r²SCAN predicts that trigonal SnTi2O6 (P-31m) has a calculated VBM–CBM gap of 2.40 eV. HSE12s predicts that H6O2ICl (R3m) (-1% biaxial strain in the (0001) plane) has a calculated VBM–CBM gap of 5.64 eV. optB86b-vdW gives triclinic B6As3PSb2 (P1) a calculated VBM–CBM gap of 0.77 eV. r²SCAN predicts that Mn2Co3Al (Cmmm) (+0.75% biaxial strain in the (100) plane) has a calculated VBM–CBM gap of 0.00 eV.